Simulation summary

According to harmonic transition-state theory on optB88-vdW//rev-vdW-DF2, the reaction MoH2(EtCp)2* → MoH(EtCp)2* + H* on Mo(110) precovered with 9.1 NH per nm² (1.75 nm² cell) (remark: the same calculation in rev-vdW-DF2 missed its lab check on clean surfaces' barriers; the layer rearranges into a higher form than its reference, and a lower one may exist; an adsorbate's ring lies on the surface, and has nearly left its metal; the layer has a lower arrangement that the search missed; the barrier may be far too high, as the path may not begin at the reactant's lowest pose; may be too fast, as any rise to the separated fragments isn't counted) has a log10 k_fwd (s⁻¹) at 200 °C of 8.8, a log10 k_fwd (s⁻¹) at 300 °C of 9.5 and a log10 k_fwd (s⁻¹) at 400 °C of 10.1. At the harmonic transition-state theory on rev-vdW-DF2 level, the reaction Rh(Me-amd)(CO)2* → Rh(Me-amd)(CO)* + CO* on Rh(111) precovered with 10.2 H per nm² (1.57 nm² cell, Me-amd: N,N'-dimethylacetamidinate) (remark: this method missed its lab check on clean surfaces' barriers; a ligand is bound by another atom than usual; may be too fast, as any rise to the separated fragments isn't counted) shows a log10 k_fwd (s⁻¹) at 200 °C of 11.7, a log10 k_fwd (s⁻¹) at 300 °C of 11.9 and a log10 k_fwd (s⁻¹) at 400 °C of 12.0. At the harmonic transition-state theory on rev-vdW-DF2 level, (CH₃)₃CNH₂* dissociation to CH₃C(CH₂)(CH₃)NH₂* + H* on CO/Ir(111) with 7.8 CO species/nm² (simulation cell of 1.03 nm² in the surface plane) (remark: this method missed its lab check on clean surfaces' barriers; the layer rearranges into a higher form than its reference, and a lower one may exist; may be too fast, as any rise to the separated fragments isn't counted) shows a log10 k_fwd (s⁻¹) at 200 °C of 1.4, a log10 k_fwd (s⁻¹) at 300 °C of 3.3, a log10 k_fwd (s⁻¹) at 400 °C of 4.7 and a log10 of the probability of reaction per impinging gas molecule at 300 °C, provided the layer does not block it of -8.4. At the harmonic transition-state theory on r²SCAN+rVV10//rev-vdW-DF2 level, RuOF₄* dissociation to RuOF₃* + F* on CO/Ru(0001) with 7.9 CO species/nm² (simulation cell of 1.02 nm² in the surface plane) (remark: the same calculation in rev-vdW-DF2 missed its lab check on clean surfaces' barriers; may be too fast, as any rise to the separated fragments isn't counted) shows a log10 k_fwd (s⁻¹) at 200 °C of 8.8, a log10 k_fwd (s⁻¹) at 300 °C of 9.6, a log10 k_fwd (s⁻¹) at 400 °C of 10.2 and a log10 of the probability of reaction per impinging gas molecule at 300 °C, provided the layer does not block it of 0.0.